Computed values

AsC3Hf4 in P63/mmc by r²SCAN → unscreened Drude plasma energy 4.08 eV, unscreened plasma energy (minimum over polarisation directions) 1.83 eV, position of the lowest plasmon resonance 20.91 eV, fraction of incident sunlight absorbed by an opaque specimen 49 %, luminous transmittance of a 10 nm thick film 37 %, width of the hyperbolic region 0.46 eV
Ba2MgO6Sb in Fm-3m by r²SCAN → Im ε_inter at ħω = 3 eV 0.00, Im ε_inter at ħω = 5 eV 0.55
ferric sulfate in P21/c by r2SCAN+U → m_e* (DOS) 18 m_0, N_c at 300 K 1.9e+21 cm^-3, CB1–CB2 separation within the CBM spin channel 0.00 eV, spin splitting between the conduction band edges 0.04 eV, valence-band hole effective mass 14 m_0, m_h* (DOS) 10 m_0
IrRh5 in C2/m by r²SCAN → Rh 4d projected DOS at the Fermi level (states/eV per Rh atom) 1.11, Ir 5d projected DOS at the Fermi level (states/eV per Ir atom) 1.10
K2Ca2USe6 in C2/m by r2SCAN+rVV10 → mean Bader charge on potassium atoms 0.81 e, mean Bader charge on calcium atoms 1.49 e, mean Bader charge on uranium atoms 2.02 e, mean Bader charge on selenium atoms -1.10 e
CdF6Na2Ni in P21/c by HSE06 → calculated min. direct gap 5.29 eV
Al3Zr4 in P6/mmm by r²SCAN → width of the hyperbolic region 0.00 eV, average interband dielectric loss factor ε″ over the 800–2500 nm band 44
LaSn3V in P63/mmc by r²SCAN → minimum vanadium–tin bond distance d_min 2.74 angstrom, minimum lanthanum–tin bond distance d_min 3.45 angstrom